Simulation summary

HSE gives carbon replacing nitrogen adjacent to carbon replacing nitrogen (CN–CN) in wurtzite AlN (charge +1, spin 1/2, about Cs symmetry, nucleus: C with 1 C at 1.61 Å and 4 Al at 1.87 to 2.30 Å, part of the defect and with the most spin, mean of 2 alike) (remark: this charge is never the stable one) an A$_{iso}$(¹³C) of 15.6 MHz, a dipolar ¹³C hyperfine coupling constant T (A∥ = a$_{iso}$ + 2T) of 30.9 MHz, a N↑ − N↓ in the atom's Voronoi cell of 0.319 electrons, a site-projected net spin of s character (PAW sphere) of 0.007 electrons and a PAW-sphere p spin population of the atom of 0.165 electrons.

r²SCAN+rVV10//rev-vdW-DF2 gives Ni(CH$_{2}$CHCH$_{2}$)$_{2}$* → Ni(CH$_{2}$CHCH$_{2}$)(CH$_{2}$CHCH)* + H* on NiSi$_{2}$(111), Si-terminated, 5.2 CH$_{2}$CHCH$_{2}$ nm⁻² precoverage (1.15 nm² surface supercell) (remark: the same calculation in rev-vdW-DF2 missed its lab check on clean surfaces' barriers; the layer has a lower arrangement that the search missed; the layer rearranges into a higher form than its reference, and a lower one may exist; the search may have missed a lower arrangement of the layer; any barrier to entering the layer is left out) an apparent activation barrier, referenced to the gas-phase reactant of 1.00 eV.

optB86b-vdW on r²SCAN geometries gives rhenium replacing molybdenum (ReMo) in Mo$_{3}$Al (Pm$\bar{3}$n, No. 223) (element-rich limits at μ$_{i}$ = μ$_{i}$(pure element) or where a vacancy formation energy reaches zero, other compounds neglected) (remark: not checked against measurements) a defect formation energy of dissolved Re, Mo-rich chemical potentials, bulk Re reference of 0.09 eV and a defect formation energy of dissolved Re, Al-rich chemical potentials, bulk Re reference of -0.22 eV.

r²SCAN on HSE06 geometries predicts that B on Ga's site next to Ga on As's site in zinc-blende GaAs (F-43m) (charge +1, spin 1/2, about Cs symmetry, nucleus: As with 1 B at 2.14 Å and 3 Ga at 2.47 to 2.49 Å, 3.47 Å from the atom with the most spin, mean of 2 alike) (remark: probably depends on the cell's size; the isotropic part lacks core polarization; in a test radical the isotropic part was over 25% off the all-electron value) has an isotropic hyperfine coupling to arsenic-75 of 19.3 MHz and a ⁷⁵As anisotropic hyperfine constant b (A∥ = a + 2b) of 4.45 MHz.